{"compound": "hexagonal ErInO₃", "method": "DFT-r2SCAN", "lattice thermal conductivity in its best direction at 300 K by the Boltzmann equation in r2SCAN [W/(m K)]": 12.62}
{"compound": "CsNa₂Be₆(BO₃)₅", "space_group": "C2, No. 5", "method": "DFT-r2SCAN", "bulk modulus [GPa]": 109}
{"compound": "KInO₂", "space_group": "R-3m, No. 166", "method": "r2SCAN with independent particles and HSE06's gap, at long wavelengths", "long-wave birefringence by independent particles": 0.069, "long-wave refractive index by independent particles": 1.86}
{"compound": "Ba₇As₃", "space_group": "P6₃mc, No. 186", "method": "DFT-r2SCAN", "volume [Å³ per atom]": 43.5}